PdSbTe (P213) by r2SCAN -> width of the photon-energy interval showing hyperbolic behaviour 0.00 eV, chroma C* 7, lightness index L* 77, a* 2, b* component in CIE L*a*b* color space -7, plasma energy (minimum over polarisation directions) 3.70 eV
AuBa2 (#62) by r2SCAN -> width of the photon-energy interval showing hyperbolic behaviour 0.00 eV, chroma C* 9, lightness index L* 77, a* 1, b* component in CIE L*a*b* color space 9, plasma energy (minimum over polarisation directions) 1.72 eV
ThNi2P2 (P4/nmm) by r2SCAN -> width of the photon-energy interval showing hyperbolic behaviour 0.00 eV, chroma C* 6, lightness index L* 76, a* 0.00, b* component in CIE L*a*b* color space 6, plasma energy (minimum over polarisation directions) 2.64 eV
Au3Rb2 (#71) by r2SCAN -> width of the photon-energy interval showing hyperbolic behaviour 0.11 eV, chroma C* 7, lightness index L* 70, a* -6, b* component in CIE L*a*b* color space -2, plasma energy (minimum over polarisation directions) 2.12 eV
Ga2Ta3 (#127) by r²SCAN+rVV10 -> width of the photon-energy interval showing hyperbolic behaviour 0.00 eV, chroma C* 2, lightness index L* 75, a* 1, b* component in CIE L*a*b* color space 2, plasma energy (minimum over polarisation directions) 3.28 eV
Sr2MgAl3 (R-3m) by r2SCAN -> width of the photon-energy interval showing hyperbolic behaviour 0.00 eV, chroma C* 5, lightness index L* 82, a* 4, b* component in CIE L*a*b* color space 3, plasma energy (minimum over polarisation directions) 4.30 eV
BaPb2Sb (#123) by r²SCAN+rVV10 -> width of the photon-energy interval showing hyperbolic behaviour 0.00 eV, chroma C* 3, lightness index L* 88, a* -1, b* component in CIE L*a*b* color space 2, plasma energy (minimum over polarisation directions) 5.17 eV
HgMg2Sr2 (#139) by r2SCAN -> width of the photon-energy interval showing hyperbolic behaviour 0.00 eV, chroma C* 2, lightness index L* 89, a* 1, b* component in CIE L*a*b* color space -1, plasma energy (minimum over polarisation directions) 4.70 eV
O2W (#60) by r2SCAN -> width of the photon-energy interval showing hyperbolic behaviour 0.00 eV, chroma C* 9, lightness index L* 57, a* 6, b* component in CIE L*a*b* color space -6, α_sol (flat surface) 65 %
GeHg6Se (#156) by r²SCAN+rVV10 -> width of the photon-energy interval showing hyperbolic behaviour 0.00 eV, chroma C* 1, lightness index L* 77, a* -1, b* component in CIE L*a*b* color space -1, plasma energy (minimum over polarisation directions) 2.73 eV
Bi8Te3 (R-3m) by r2SCAN -> width of the photon-energy interval showing hyperbolic behaviour 0.00 eV, chroma C* 3, lightness index L* 90, a* -1, b* component in CIE L*a*b* color space -2, α_sol (flat surface) 30 %
LiMo6S8 (R-3) by r2SCAN -> width of the photon-energy interval showing hyperbolic behaviour 0.00 eV, chroma C* 4, lightness index L* 69, a* 2, b* component in CIE L*a*b* color space -3, plasma energy (minimum over polarisation directions) 1.70 eV
YBiTe4 (P4/nmm) by r²SCAN+rVV10 -> width of the photon-energy interval showing hyperbolic behaviour 1.76 eV, chroma C* 6, lightness index L* 78, a* 3, b* component in CIE L*a*b* color space 6, plasma energy (minimum over polarisation directions) 0.51 eV
CaGaSn (#62) by r2SCAN -> width of the photon-energy interval showing hyperbolic behaviour 0.00 eV, chroma C* 4, lightness index L* 79, a* -1, b* component in CIE L*a*b* color space -4, plasma energy (minimum over polarisation directions) 3.00 eV
ScCu2Si2 (I4/mmm) by r2SCAN -> width of the photon-energy interval showing hyperbolic behaviour 0.00 eV, chroma C* 2, lightness index L* 77, a* 1, b* component in CIE L*a*b* color space 2, plasma energy (minimum over polarisation directions) 4.21 eV
BiIn6Sr (#123) by r2SCAN -> width of the photon-energy interval showing hyperbolic behaviour 0.00 eV, chroma C* 2, lightness index L* 93, a* 0.00, b* component in CIE L*a*b* color space 2, plasma energy (minimum over polarisation directions) 5.74 eV
BaAlSn (P-6m2) by r2SCAN -> width of the photon-energy interval showing hyperbolic behaviour 0.16 eV, chroma C* 7, lightness index L* 71, a* 0.00, b* component in CIE L*a*b* color space 7, plasma energy (minimum over polarisation directions) 2.33 eV
Al3GeMg (#129) by r2SCAN -> width of the photon-energy interval showing hyperbolic behaviour 0.66 eV, chroma C* 4, lightness index L* 89, a* -2, b* component in CIE L*a*b* color space -3, plasma energy (minimum over polarisation directions) 3.09 eV
PbTaSe2 (P-6m2) by r2SCAN -> width of the photon-energy interval showing hyperbolic behaviour 0.39 eV, chroma C* 2, lightness index L* 68, a* -2, b* component in CIE L*a*b* color space 1, plasma energy (minimum over polarisation directions) 2.58 eV
CaHg5Zn2 (#71) by r2SCAN -> width of the photon-energy interval showing hyperbolic behaviour 0.00 eV, chroma C* 1, lightness index L* 88, a* 1, b* component in CIE L*a*b* color space 1, plasma energy (minimum over polarisation directions) 5.15 eV
HgMg2Sr (#63) by r2SCAN -> width of the photon-energy interval showing hyperbolic behaviour 0.00 eV, chroma C* 4, lightness index L* 85, a* -2, b* component in CIE L*a*b* color space -4, plasma energy (minimum over polarisation directions) 3.43 eV
Hg2In2Mg4Te (#139) by r2SCAN -> width of the photon-energy interval showing hyperbolic behaviour 0.00 eV, chroma C* 5, lightness index L* 91, a* 5, b* component in CIE L*a*b* color space 1, plasma energy (minimum over polarisation directions) 4.47 eV
C6Ca2GaSi (#160) by r2SCAN -> width of the photon-energy interval showing hyperbolic behaviour 0.00 eV, chroma C* 11, lightness index L* 65, a* 10, b* component in CIE L*a*b* color space -5, plasma energy (minimum over polarisation directions) 3.11 eV
MgCu2-type Al2Ca by r2SCAN -> width of the photon-energy interval showing hyperbolic behaviour 0.00 eV, chroma C* 12, lightness index L* 77, a* 8, b* component in CIE L*a*b* color space -9, plasma energy (minimum over polarisation directions) 6.01 eV